DFT results

formula; space group; theory; result
monoclinic La4 Rh2 Ru1; C2/m, no. 12; r²SCAN; "ε″ (interband, 3 eV) 18; ε″ (interband, 5 eV) 8.3"
monoclinic La8 Si1 Zn2; C2/m, no. 12; r²SCAN; "ε″ (interband, 0.5 eV) 89; ε″ (interband, 0.75 eV) 68; ε″ (interband, 1 eV) 51; ε″ (interband, 1.25 eV) 43; ε″ (interband, 1.5 eV) 35; ε″ (interband, 2 eV) 24"
hexagonal Al1 Ni5; P-62m, no. 189; r²SCAN; "ε″ (interband, 0.5 eV) 71; ε″ (interband, 0.75 eV) 48; ε″ (interband, 1 eV) 42; ε″ (interband, 1.25 eV) 32; ε″ (interband, 1.5 eV) 27; ε″ (interband, 2 eV) 19"
orthorhombic Au5 Cu1 Zn6; Immm, no. 71; r²SCAN; "ε″ (interband, 3 eV) 11; ε″ (interband, 5 eV) 3.7"
tetragonal La4 O2 P3 Sr2; I4/mmm, no. 139; r²SCAN+rVV10; "ε″ (interband, 0.5 eV) 16; ε″ (interband, 0.75 eV) 10; ε″ (interband, 1 eV) 11; ε″ (interband, 1.25 eV) 5.7; ε″ (interband, 1.5 eV) 5.9; ε″ (interband, 2 eV) 4.9"
monoclinic Ca2 La3 Pt2; C2/m, no. 12; r²SCAN; "ε″ (interband, 3 eV) 5.7; ε″ (interband, 5 eV) 6.8"
hexagonal Al2 Co3 Y1; P6/mmm, no. 191; r²SCAN; "ε″ (interband, 3 eV) 8.7; ε″ (interband, 5 eV) 7.0"
tetragonal Co2 Cu1 Ga3; P4/mmm, no. 123; r²SCAN; "ε″ (interband, 0.5 eV) 41; ε″ (interband, 0.75 eV) 38; ε″ (interband, 1 eV) 26; ε″ (interband, 1.25 eV) 26; ε″ (interband, 1.5 eV) 21; ε″ (interband, 2 eV) 17"
Pd3CuZn4; P4/mmm; r²SCAN; "ε″ (interband, 3 eV) 7.7; ε″ (interband, 5 eV) 8.2"
orthorhombic Ga3 Ge1 Zr4; Pmm2, no. 25; r²SCAN; "ε″ (interband, 0.5 eV) 22; ε″ (interband, 0.75 eV) 25; ε″ (interband, 1 eV) 21; ε″ (interband, 1.25 eV) 17; ε″ (interband, 1.5 eV) 17; ε″ (interband, 2 eV) 17"
monoclinic I1 Pt1 Te2; C2/m, no. 12; r²SCAN+rVV10; "ε″ (interband, 3 eV) 11; ε″ (interband, 5 eV) 4.8"
monoclinic La1 Mg11 Pd1; C2/m, no. 12; r²SCAN; "ε″ (interband, 0.5 eV) 119; ε″ (interband, 0.75 eV) 70; ε″ (interband, 1 eV) 43; ε″ (interband, 1.25 eV) 36; ε″ (interband, 1.5 eV) 31; ε″ (interband, 2 eV) 16"